DFT results

CuDy3GeS7 in P63 by r2SCAN meta-GGA => shear modulus 33.6 GPa, Young's modulus 86.5 GPa, Poisson ratio 0.29, density 5.78 g/cm³, hydrostatic bulk modulus 64.5 GPa, universal anisotropy index 1.5 [experiment: density = 5.839 g/cm³ (hexagonal, calculated from X-ray cell)]
GaPd4Y5 in P4/mmm by r2SCAN meta-GGA => unscreened plasma energy of free electrons 4.83 eV, least unscreened plasma energy over polarisations 3.97 eV, lowest plasmon 11.27 eV, plasmonic quality −ε1/ε2 at 633 nm 0.40, sunlight absorbed by an opaque piece 41 %, daylight through a 10 nm film 39 %
RuKH2Cl8 in P-1 by r²SCAN+rVV10 => electrons per atom (filled shells, Cl 3p) 5.3, band centre from the valence band top (filled shells, Cl 3p) -1.71 eV
C14H14ClNO4 in P-1 by r²SCAN+rVV10 => electrons per atom (filled shells, N 2p) 3.5, band centre from the valence band top (filled shells, N 2p) -4.33 eV, electrons per atom (filled shells, Cl 3p) 5.1, band centre from the valence band top (filled shells, Cl 3p) -3.91 eV
NiHf3Sb7 in Pnma by r2SCAN meta-GGA => theoretical band gap with spin-orbit coupling 0.00 eV
AlW3V2 in C2/m by r2SCAN meta-GGA => colour CIELAB (L*) 79, colour CIELAB (a*) 2, colour CIELAB (b*) 2, colour CIELAB (C*) 3
Ru2K4OBr10 in I4/mmm by r²SCAN with spin–orbit coupling => valence spin splitting 0.00 meV, valence spin splitting coefficient α 0.00 eV Å, conduction spin splitting 0.00 meV, conduction spin splitting coefficient α 0.00 eV Å
Al3Zn2Ca2 in C2/m by r2SCAN meta-GGA => colour CIELAB (L*) 83, colour CIELAB (a*) 0.00, colour CIELAB (b*) 1, colour CIELAB (C*) 1